| compound | case | theory | remark | result |
|---|---|---|---|---|
| amorphous mixed oxide of indium, gallium and zinc in the atomic proportions 2:3:1 | Ga atom (bonded to 4 O at 1.83 to 1.86 Å), defect-free, quenched sample 2 | HSE06 on r2SCAN geometries | such values missed their lab check; a learned potential made the glass; the sign means little, as η is near 1 | C_Q(⁷¹Ga) 10.6 MHz |
| amorphous mixed oxide of indium, gallium and zinc in the atomic proportions 1:3:2 | Ga atom (bonded to 4 O; 3.87 Å from the defect) at an O vacancy holding two H (charge 0; as two H on metals; the missing O was bonded to 2 In and 1 Ga; nearest metals In at 1.8 Å, Ga at 1.8 Å, In at 2.3 Å, Ga at 3.1 Å and Ga at 3.2 Å) | r2SCAN meta-GGA | such values missed their lab check; a learned potential made the glass; the sign means little, as η is near 1 | C_Q(⁷¹Ga) -19.1 MHz; ηQ 1 |
| amorphous InGaZnO4 (cooled at 270 K/ps) | Ga atom (bonded to 4 O at 1.84 to 1.87 Å) (the lower in coupling of 2 such), defect-free, quenched sample 2 | HSE06 on r2SCAN geometries | such values missed their lab check; a learned potential made the glass | C_Q(⁷¹Ga) -9.8 MHz |
| amorphous mixed oxide of indium, gallium and zinc in the atomic proportions 2:1:3 | Ga atom (with a share of the trapped electrons; neighbours O at 1.88, 1.94, 1.95 and 2.14 Å; nearest metal In at 2.80 Å; 1.66 Å from the defect) at an O vacancy (charge 0; the missing O was bonded to 1 In, 1 Ga and 2 Zn; nearest metals Ga at 1.7 Å, In at 1.9 Å, Zn at 2.0 Å, Zn at 2.6 Å and Ga at 2.8 Å) | r2SCAN meta-GGA | such values missed their lab check; a learned potential made the glass; it may ionize in a larger cell | C_Q(⁷¹Ga) -12.0 MHz; ηQ 0.53 |
| Ga2O3 in the amorphous state | Ga atom (with a share of the trapped electrons; neighbours O at 1.86, 1.94, 1.94 and 2.12 Å; nearest metal Ga at 2.54 Å; 1.7 Å from the defect) at an O vacancy (charge 0; the missing O was bonded to 3 Ga; nearest metals Ga at 1.5 Å, Ga at 1.7 Å, Ga at 2.0 Å, Ga at 2.8 Å and Ga at 3.1 Å) | r2SCAN meta-GGA | such values missed their lab check; a learned potential made the glass | C_Q(⁷¹Ga) -14.9 MHz; ηQ 0.59 |
| amorphous mixed oxide of indium, gallium and zinc in the atomic proportions 5:1:3 | Ga atom (neighbours O at 1.80, 1.84 and 1.91 Å; H at 1.65 Å; nearest metal Zn at 3.15 Å; 1.65 Å from the defect) at an O vacancy holding one H (charge -1; as H on metal; the missing O was bonded to 2 In, 1 Ga and 1 Zn; nearest metals Ga at 2.0 Å, In at 2.2 Å, In at 2.2 Å, Zn at 2.3 Å and In at 3.4 Å) | r2SCAN meta-GGA | such values missed their lab check; a learned potential made the glass; it may ionize in a larger cell; metals trap two of the electrons, and in HSE06 such forms are almost never as stable as charge +1 | C_Q(⁷¹Ga) -20.3 MHz; ηQ 0.08 |
| amorphous In-Ga oxide (In:Ga = 1:2) | Ga atom (bonded to 4 O at 1.81 to 1.90 Å) (the higher in coupling of 2 such), defect-free, quenched sample 1 | LAK on r2SCAN geometries | such values missed their lab check; a learned potential made the glass | C_Q(⁷¹Ga) 15.7 MHz |
| amorphous In-Ga mixed oxide with a molar In-to-Ga ratio of 1:5 | Ga atom (bonded to 4 O; to 5 O without the defect; 3.46 Å from the defect) at an O vacancy holding two H (charge 0; as two H on metals; the missing O was bonded to 1 In and 3 Ga; nearest metals Ga at 2.1 Å, Ga at 2.1 Å, In at 2.3 Å, Ga at 2.8 Å and In at 3.5 Å) | HSE06 on r2SCAN geometries | such values missed their lab check; a learned potential made the glass | C_Q(⁷¹Ga) -27.2 MHz |
| amorphous Ga-Zn mixed oxide with a molar Ga-to-Zn ratio of 5:1 | Ga atom (with a share of the trapped electrons; neighbours O at 1.90, 1.92 and 1.93 Å; nearest metal Ga at 2.45 Å; 1.87 Å from the defect) at an O vacancy (charge 0; the missing O was bonded to 3 Ga; nearest metals Ga at 1.5 Å, Ga at 1.9 Å, Ga at 2.5 Å, Ga at 3.1 Å and Ga at 3.5 Å) | HSE06 on r2SCAN geometries | such values missed their lab check; a learned potential made the glass | C_Q(⁷¹Ga) -28.9 MHz; ηQ 0.79 |
| amorphous mixed oxide of indium, gallium and zinc in the atomic proportions 1:2:1 | Ga atom (bonded to 4 O; 3.80 Å from the defect) at interstitial H (charge -1; as a hydroxyl; nearest metals Ga at 2.4 Å, In at 2.5 Å, Ga at 3.0 Å, In at 3.3 Å and Ga at 3.3 Å) | HSE06 on r2SCAN geometries | such values missed their lab check; a learned potential made the glass; metals trap two of the electrons, and in HSE06 such forms are almost never as stable as charge +1; includes a lasting rearrangement of the glass; the sign means little, as η is near 1 | C_Q(⁷¹Ga) 17.6 MHz |
| amorphous In-Ga-Zn oxide (In:Ga:Zn = 2:2:1) | Ga atom (bonded to 4 O at 1.82 to 1.96 Å), defect-free, quenched sample 5 | LAK on r2SCAN geometries | such values missed their lab check; a learned potential made the glass | C_Q(⁷¹Ga) 14.9 MHz |
| amorphous mixed oxide of indium, gallium and zinc in the atomic proportions 1:3:6 | Ga atom (bonded to 4 O; 2.21 Å from the defect) at interstitial H (charge -1; as H on metal; nearest metals Ga at 1.7 Å, Zn at 1.8 Å, Ga at 2.2 Å, Ga at 2.6 Å and In at 3.5 Å) | HSE06 on r2SCAN geometries | such values missed their lab check; a learned potential made the glass; usually not the lowest form at this charge | C_Q(⁷¹Ga) 11.7 MHz |
| amorphous mixed oxide of indium, gallium and zinc in the atomic proportions 3:2:1 | Ga atom (neighbours O at 1.86, 1.89, 1.91 and 2.04 Å; H at 1.81 Å; nearest metal In at 3.04 Å; 1.81 Å from the defect) at interstitial H (charge -1; as H on metal; nearest metals Ga at 1.8 Å, In at 2.0 Å, Zn at 2.4 Å, In at 2.5 Å and Ga at 2.8 Å) | r2SCAN meta-GGA | such values missed their lab check; a learned potential made the glass; usually not the lowest form at this charge; includes a lasting rearrangement of the glass | C_Q(⁷¹Ga) 18.2 MHz; ηQ 0.35 |
| amorphous In-Ga mixed oxide with a molar In-to-Ga ratio of 1:1 | Ga atom (bonded to 5 O; 2.66 Å from the defect) at an O vacancy holding one H (charge +1; as H on metal; the missing O was bonded to 2 In and 2 Ga; nearest metals In at 2.2 Å, Ga at 2.4 Å, Ga at 2.4 Å, In at 2.8 Å and Ga at 3.4 Å) | LAK on r2SCAN geometries | such values missed their lab check; a learned potential made the glass; the sign means little, as η is near 1 | C_Q(⁷¹Ga) 13.9 MHz |
| amorphous Ga-Zn oxide (Ga:Zn = 1:1) | Ga atom (bonded to 4 O; 3.34 Å from the defect) at interstitial H (charge -1; as H on metal; nearest metals Zn at 1.7 Å, Zn at 1.9 Å, Zn at 2.3 Å, Zn at 2.8 Å and Zn at 3.0 Å) | r2SCAN meta-GGA | such values missed their lab check; a learned potential made the glass; usually not the lowest form at this charge; includes a lasting rearrangement of the glass | C_Q(⁷¹Ga) 8.5 MHz; ηQ 0.51 |
| amorphous mixed oxide of indium, gallium and zinc in the atomic proportions 4:2:3 | Ga atom (bonded to 5 O; to 4 O without the defect; 3.06 Å from the defect) at an O vacancy holding two H (charge +2; as one H on metal and a hydroxyl; the missing O was bonded to 3 In and 1 Zn; nearest metals In at 2.0 Å, Zn at 2.1 Å, In at 2.3 Å, In at 2.7 Å and Ga at 3.1 Å) | HSE06 on r2SCAN geometries | such values missed their lab check; a learned potential made the glass | C_Q(⁷¹Ga) 18.7 MHz |
| amorphous mixed oxide of indium, gallium and zinc in the atomic proportions 3:1:2 | Ga atom (bonded to 4 O; 2.84 Å from the defect) at an O vacancy holding one H (charge +1; as H on metal; the missing O was bonded to 3 In and 1 Ga; nearest metals In at 2.0 Å, In at 2.2 Å, In at 2.3 Å, Ga at 2.8 Å and Zn at 3.2 Å) | HSE06 on r2SCAN geometries | such values missed their lab check; a learned potential made the glass | C_Q(⁷¹Ga) 28.4 MHz |
| amorphous mixed oxide of indium, gallium and zinc in the atomic proportions 2:1:1 | Ga atom (bonded to 4 O at 1.84 to 1.86 Å), defect-free, quenched sample 3 | r2SCAN with semicore states | such values missed their lab check; a learned potential made the glass | C_Q(⁷¹Ga) -10.6 MHz |